Simulation summary

compound	symmetry	case	functional	longitudinal modulus, as AMSET was given it [GPa]
SnCu₂BaS₄	P3₁21	temperature: 900, bands: hse06, carriers: holes, doping: 19	strained cells' stresses (r2SCAN)	96
GaInAu₂O₄	P3̄m1	-	strained cells' stresses (r2SCAN)	212